{"formula": "H-capped Si0.5Ge0.5(100)-(2×1) surface (one H per dimer atom) to which 3.3 O per nm² have been added", "case": "recoil ejection of O from the surface, 1.22 nm² slab at 0 K, O launched at 12.35 eV along the outward normal from 1.36 Å below the top atom, 2 bonds to substrate Si, single run", "xc": "r²SCAN molecular dynamics", "surface-normal KE of O (t = 4.53 fs) [eV]": 10.54, "surface-normal KE of O (t = 9.65 fs) [eV]": 7.45, "surface-normal KE of O (t = 14.75 fs) [eV]": 5.12, "surface-normal KE of O (t = 22.11 fs) [eV]": 3.31, "surface-normal KE of O (t = 30.63 fs) [eV]": 2.10, "surface-normal KE of O (t = 42.92 fs) [eV]": 1.01}